Calculated properties

Formula; Symmetry; Case; Theory; Remark; Calculated band gap [eV]
PdPtGe; P4/nmm; -; r2SCAN; -; 0.00
tetragonal Ba2O; P4/nmm; (100) slab, 5.1-Å-thick slab; r2SCAN; -; 0.00
lizardite (Mg3H4Si2O9); P31m; 2D sheet, number of layers: 1; vdW-DF3-opt1; -; 3.14
Ga3Al2P4Sb; Imm2; (010) surface, 4.0 Å film; MVS; -; 1.70
trigonal Cu2Rh; P-3m1; (0001) slab, 12.5-Å-thick slab; HSE06; -; 0.00
TmH3; P63/mmc; -; OFR2; -; 0.00
trigonal ordered Na0.5Li0.5BeP; P-3m1; -; HSE06; -; 2.28
3R-CaGe2; R-3m; -; PBEsol; -; 0.00
rhombohedral InYSe2; R-3m; -; HSE06; -; 1.27
monoclinic InCuMg4; C2/c; (001) slab, 9.9-Å-thick slab; PBEsol; -; 0.00
Mg3S2Se; Immm; (100) surface, 9.3 Å film; PBEsol; -; 1.19
orthorhombic Mo3Nb2Ta; Pmma; -; PBEsol; -; 0.00
monoclinic ordered MoSe1.6Te0.4; Cm; 2D sheet, number of layers: 1; LDA; -; 1.40
monoclinic MoTa3; C2/m; (100) slab, 9.2-Å-thick slab; r2SCAN; -; 0.00
orthorhombic InBi2SbTe6; Imm2; (010) slab, 12.7-Å-thick slab; HSE06; -; 0.00
orthorhombic NiZnMg2O4; Cmmm; -; r2SCANh; not the ground state; 3.29